Computed values

Compound & Symmetry & System & Functional & Result \\
\hline
Sr$_{2}$Bi$_{2}$O$_{2}$S$_{3}$ & C2/m, No. 12 & F substitutional on O & r2SCAN with HSE06 band edges & E(+/0) - E$_{VBM}$ 1.56 eV; E$_{CBM}$ - E(+/0) 0.52 eV \\
Sn$_{3}$(PO$_{4}$)$_{2}$ & P2$_{1}$/c, No. 14 & (001) surface, top layer Sn, then O & r2SCAN meta-GGA & surface energy σ 0.21 J m⁻² \\
C15 Laves phase CeIr$_{2}$ & - & (111) surface, top layer a half layer of Ir, then Ce & r2SCAN meta-GGA & on-site magnetic moment μ of the outermost Ce atoms 0.94 μ_B \\
Sc$_{x}$Mg$_{1-x}$S (x = 0.733) & Fm-3m, No. 225 & chemically disordered alloy & r2SCAN meta-GGA & average first-neighbour Sc–S interatomic distance 2.62 angstrom; average first-neighbour Mg–S interatomic distance 2.58 angstrom \\
CuInTeS & Cc, No. 9 & (110) surface, top layer Cu, then S, from the bulk band edges & HSE06 hybrid DFT & ionization energy 5.75 eV \\
BaMgBiF & P4/nmm, No. 129 & (101) surface, top layer Bi, then MgF & r2SCAN+rVV10 & surface energy σ 0.71 J m⁻² \\
CsRh5S8 & C2/m & neutral Rh vacancy, site 4i at 0.16 0 0.47, Rh-rich & r2SCAN meta-GGA & E$_{f}$ 2.55 eV \\
MgAu2HF11 & P21/c & - & r2SCAN+rVV10 & cell volume per atom 13.7 Å³ per atom \\